Simulation summary

SnReS4 in P-6m2
functional: vdW-DF-C09
calculated band gap: 0.00 eV